DFT results

* low-density amorphous InGaZnO4 (5.24 g/cm³), metal atom (of those within 4 Å) whose 1s level changes most at interstitial H (charge +1): r²SCAN ΔSCF (remark: not checked against measurements; a learned potential made the glass; without the cell's charged background, about 0.2 eV higher per unit of positive charge; some sites aren't minima in HSE06) mean shift in Ga 2p core-electron binding energy (ΔCEBE) across 11 sites where the atom is gallium, measured from that element's average in the defect-free film 0.25 eV, lowest Ga 2p chemical shift from the mean gallium binding energy in the defect-free film (11 sites where the atom is gallium) -0.03 eV, ΔBE(Ga 2p) relative to the Ga mean in the defect-free film (max of 11 Ga sites) 0.63 eV